DFT results

Ti4NiZn (space group #123); r2SCAN+rVV10; DOS within ~0.4 eV of E_F 0.767 states/eV per atom
WZrO4 (space group #44); DFT (PBEsol); ΔE_f -2.32 eV/atom